compound & symmetry & system & theory & remark & result \\
\hline
TaIrAl & P-62m, hexagonal & - & OFR2 & doubtful: it includes the strain energy of another functional's geometry & energy of formation -0.7 eV per atom \\
Ru2Co3Ni & P3m1 & (11-20) surface, 6.5 Å film & r2SCAN & - & density of states within about 0.2 eV of the Fermi level 0.931 states/eV per atom; spin polarisation near the Fermi level -34.55 %; largest spin moment on one atom 2.076 μB \\
Sr4Sn2Sb3P & Cm, monoclinic & - & HSE06 & - & energy of mixing from Sr2SnSb2 and Sr2SnP2 in the Cmc21 structure 29.64 meV/atom \\
ordered MoS1.25Te0.75 & Pm, monoclinic & neutral interstitial S, calculated in a cell of 24 atoms & r2SCAN50 & doubtful: the cells may be in different spin or electronic states, so their differences needn't come from the stated change & computed widest gap near the Fermi level 2.154 eV; computed gap between filled and empty levels 2.154 eV \\
LaPt4Ag & F-43m, cubic & In replacing Ag, 1/8 substitution & HSE06 & doubtful: it includes the strain energy of another functional's geometry & substitution energy -1.2 eV \\
In2B5N7 & Cm, monoclinic & Si replacing B (site 4 of 5), 1/15 substitution & r2SCAN+rVV10 & doubtful & substitution energy 0.2 eV \\
ScRh2PtB & P4/mmm, tetragonal & neutral Rh-on-Pt antisite defect, 30-atom supercell, elemental reference states & r2SCAN+SOC & doubtful: it includes the strain energy of another functional's geometry & defect formation energy 0.1 eV \\
CaNbO3 & R3c & (11-20) surface, 11.1 Å film & r2SCAN & - & work function 3.1 eV \\
InSiTe3 & P-31m, trigonal & - & HSE06 & - & computed widest gap near the Fermi level 0.958 eV; computed gap between filled and empty levels 0.958 eV \\
Ruddlesden-Popper Ba2ZrO4 & I4/mmm & In substituting for Zr, 1 in 5 & r2SCAN+D3(BJ) & - & substitution energy 7.7 eV \\
Sr3Fe2SnO9 & P-3m1, trigonal & - & r2SCAN & - & volume 12 Å³ per atom \\
YIrGe & Pnma, orthorhombic & - & optB88-vdW & - & density of states within about 0.4 eV of the Fermi level 0.433 states/eV per atom \\
W2Co3CuNi2 & C2, monoclinic & - & r2SCAN & - & density 12.78 g/cm³; mean distance to the nearest neighbour 2.349 Å; lattice constant a 6.230 Å; lattice constant b 6.702 Å; lattice constant c 4.553 Å; β of the conventional cell 97.46 ° \\
SnSi3C & R3m, rhombohedral & (11-20) surface plane, d_slab = 7.4 Å & r2SCAN & - & surface energy 0.8 J/m² \\
TiMnAl2 & P4/mmm, tetragonal & - & r2SCAN & - & density of states within about 0.4 eV of the Fermi level 0.675 states/eV per atom; spin polarisation near the Fermi level -23.84 %; largest spin moment on one atom 3.225 μB \\
PdNb2S2Se4 & C2/m, monoclinic & 2D sheet, N = 2 layers & HSE06 & doubtful & work function 5.4 eV \\
Cd2Hg2Mg5ZnSe10 & Pm, monoclinic & - & PET-OMAD-S (machine-learned potential) & - & bulk modulus 48 GPa \\
FeCo6Ga5 & Cmmm, orthorhombic & (010) surface plane, d_slab = 18.1 Å & PBEsol & - & largest spin moment on one atom 2.810 μB \\
SnZnSe2 & P63mc, hexagonal & - & HSE06+D3(BJ) & - & computed smallest direct gap 1.172 eV \\
Pd3PtNi6 & Pm, monoclinic & - & r2SCAN & - & net moment 0.6 μB per atom \\
CsBiSTe & R3m, rhombohedral & - & sX-LDA & - & mean electron mass 0.18 electron masses \\
TaMo4Si3 & C2/c & neutral Si vacancy (next to 8 Mo and 2 Ta), 32-atom cell & r2SCAN & - & mean outward shift of the defect site's first shell of neighbours -0.035 Å; largest shift of a host atom 0.138 Å \\
cubic perovskite barium zirconate & - & Cr replacing Zr, 1/8 substitution & PBEsol+SOC & - & net spin moment of the cell 2 μB; largest spin moment on one atom 1.928 μB; largest orbital moment on one atom, in size 0.223 μB \\
PdAs2O6 (palladium metaarsenate) & P-31m, trigonal & - & PET-OMat-S (machine-learned potential) & - & volume 11 Å³ per atom \\
ErTl & Pm-3m, cubic & - & MS0 & - & density of states within about 0.2 eV of the Fermi level 3.377 states/eV per atom; mean Fermi velocity 1.235 10⁵ m/s; spin polarisation near the Fermi level -80.16 %; largest spin moment on one atom 2.763 μB \\
CaAu2Al & Pnma, orthorhombic & (100) surface plane, d_slab = 3.7 Å & r2SCAN & - & work function 3.7 eV \\
Ti2MnTe6 & P-3m1, trigonal & neutral Te vacancy (site 1 of 3), calculated in a cell of 36 atoms & HSE06 & - & net spin moment of the cell 14.88 μB; largest spin moment on one atom 4.108 μB \\
2H β-CuCNS & - & I replacing S, 1/8 substitution & PBEsol & - & net spin moment of the cell 1 μB; largest spin moment on one atom 0.353 μB \\
Sc6AsS5 & C2/m & (010) surface, 16.5 Å film & BEEF-vdW & - & density of states within about 0.2 eV of the Fermi level 0.508 states/eV per atom \\
CsGaBiH & P3m1, trigonal & (11-20) surface plane, d_slab = 13.6 Å & HISS & - & ionization potential 4.1 eV \\
Ba2ZrMnO6 & Fm-3m & - & mBJ & not the ground state & net moment 0.3 μB per atom \\
Ti2RhSi2 & C2/m, monoclinic & (001) surface plane, d_slab = 7.9 Å & PBEsol & - & density of states within about 0.2 eV of the Fermi level 1.022 states/eV per atom \\